low quartz (O2Si), P(Si)-Va(O) complex, net spin 1 μB at charge 0 and 0 μB at charge -1, in a metastable form at charge -1 by DD-r2SCAN (remark: such values missed their lab check) => vertical emission energy if radiative (electron capture at charge 0) 0.91 eV, vertical photoionization energy (electron release from charge -1) 3.92 eV, vertical emission energy if radiative (hole capture at charge -1) 6.66 eV, vertical photoionization energy (hole release from charge 0) 9.67 eV
bare (0001)-oriented ruthenium surface, Si atom (bonded to O and 3 C) of intact adsorbed SiMe3(OEt), coverage 0.99 per nm² by r2SCAN ΔSCF on r2SCAN+rVV10 geometries (remark: not checked against measurements; at best metastable, as a reacted form is lower) => initial-state part of the Si 2p3/2 shift (relative to Si bonded to O and 3 C in gaseous SiMe3(OEt), after adding the adsorbate-free surface's work function) 1.93 eV
hydroxyl-covered MgO(111) bearing 13.1 bridge-bonded OH per nm², O atom (bonded to O of the surface; accepting 2 H bonds from O) of adsorbed atomic O, coverage 1.09 per nm² by PBEsol ΔSCF on r2SCAN+rVV10 geometries (remark: not checked against measurements; at best metastable, as a reacted form is lower; less sure, as electrons probably drifted into a level that the hole pulls down) => core-level O 1s binding-energy shift (relative to O bonded to 2 H in gaseous H2O) -6.12 eV
clean (100)-oriented TiN surface, N atom (bonded to 2 C and Zr, and to Ti of the surface; N-C 1.46 to 1.47 Å, N-Zr 2.33 Å, N-surface Ti 2.26 Å; one of 2 alike) of intact adsorbed ZrCp(NMe2)3, coverage 0.86 per nm² by RPBE ΔSCF on r2SCAN+rVV10 geometries (remark: its lab check passed, but had no case like this; the hole is probably overscreened in this small cell) => core-level N 1s binding energy (from the Fermi level, calibrated to one measured line) 398.95 eV, core-level N 1s binding-energy shift (relative to the substrate's own line) 1.73 eV
amorphous HfO2 with 6.7 OH per nm², reaction Hf(NMe2)4 → HfC8H24N4(H)* (in which the surface's O-H bond parts, with what it took from the surface in brackets; Hf(NMe2)4 = tetrakis(dimethylamido)hafnium) at a full inhibitor layer of 3-hexyne (bound by hexyne + H* → C6H11*; 2.5 per nm²), less one molecule per cell,, 1.19 nm² cell, gas at 10 Pa by transition-state theory on optB88-vdW//r2SCAN+rVV10 (remark: not checked against measurements; an unconfirmed saddle; one patch of a glass that a learned potential made; with estimated vibrations) => log10 of the rate constant of the reaction from the adsorbed state in s⁻¹ (250 °C) 9.9
gaseous CH2CHCHCH2 by PBE0-D3(BJ) => dipole moment 0.00 D, HOMO energy -6.83 eV, calculated HOMO-LUMO gap 5.91 eV, zero-point energy 224.0 kJ/mol, standard entropy at 298 K 277 J/(mol K)
H-passivated In0.5Ga0.5P(001) with a 2×2 reconstruction, reaction AsH3(g) + H* → AsH2* + H2(g) (exchange with a surface group; the molecule's H atom bonds to the surface group's H atom, and the rest of the molecule stays on the surface) at a surface P atom, one H on each dimer, 1.28 nm² cell by ωB97M-V//r2SCAN+rVV10 (remark: not checked against measurements; one random arrangement of the alloy) => activation barrier (from the adsorbed state) 2.00 eV, transition-state energy (relative to the separated reactants) 1.60 eV, reverse barrier (from the adsorbed products) 1.11 eV, overall barrier (largest rise from any state to a later one, desorption included) 2.00 eV
supported Ni_3 cluster on bare AlN(10-10), lowest form found, unreacted with the surface by r2SCAN+rVV10 (remark: this method missed its lab check) => binding energy per atom against isolated adatoms (positive if bound) 0.70 eV, energy to detach one atom as an isolated adatom 0.88 eV, energy per atom relative to the bulk metal 1.31 eV, binding energy per atom against free atoms (positive if bound) 3.54 eV
orthorhombic In4Rh2Zr5 [#55], r2SCAN structure, axes c < a < b by r2SCAN+SOC + Boltzmann transport with a constant mean free path (remark: not checked against measurements) => transverse orbital magnetoresistance Δρ/ρ (averaged over three axes, with field times mean free path at 100 T nm) 5.7 %, transverse orbital magnetoresistance Δρ/ρ (averaged over three axes, with field times mean free path at 1000 T nm) 170 %, longitudinal orbital magnetoresistance Δρ/ρ (averaged over three axes, with field times mean free path at 100 T nm) 1.6 %, longitudinal orbital magnetoresistance Δρ/ρ (averaged over three axes, with field times mean free path at 1000 T nm) 17 %
amorphous SiO_x (x = 1.75) in a supercell of composition Si40O70, reaction Si-O + H2O → Si-OH + H-O of one molecule with one Si-O bond, at one 1.62 Å bond picked as typical, with the attacked Si bonded to 4 O, and the leaving O to 2 Si at an angle of 125° to the bond by transition-state theory on r2SCAN+rVV10 (remark: not checked against measurements; the glass is a bond-switching model; may be several orders of magnitude too high; the highest of 2 saddles; no tunnelling or back reaction) => log10 of the rate constant in s⁻¹ (once the molecule is beside the bond, 25 °C) -15.0, log10 of the rate per bond in s⁻¹ (in equilibrium with the gas at 1 bar, 25 °C) -15.1
monoclinic (P21/c) ZrO2 with Lu on 18.8% of the cation sites and compensating vacancies on 4.69% of the O sites, stress-free, one quasi-random Zr26Lu6O61 cell by HSE06 (remark: not checked against measurements; the monoclinic phase is strongly distorted) => shortest edge of the pseudocubic cell 5.195 Å, middle edge of the pseudocubic cell 5.199 Å, longest edge of the pseudocubic cell 5.332 Å
gaseous Sn(OH)(OiPr), name: hydroxo(isopropoxo)tin by ωB97X-D3(BJ) => shortest Sn-O distance (center to ligand) 1.967 Å, longest Sn-O distance (center to ligand) 1.978 Å, O-Sn-O angle 93 degrees